Computed values

Crystal & Space group & Method & Remark & ΔEf [eV atom⁻¹] \\
\hline
Sr4TeSe3 & Imma & AM05 & doubtful: it includes the strain energy of another functional's geometry & -1.93 \\
CaPbCu4O6 & P21/m & r2SCAN & - & -1.16 \\
cubic Nb₆MnIn & Pm-3 & PET-OMat-S (machine-learned potential) & - & 0.06 \\
monoclinic C₆H₂Br₄ & P2₁/c & mBEEF & doubtful: it includes the strain energy of another functional's geometry & 0.01 \\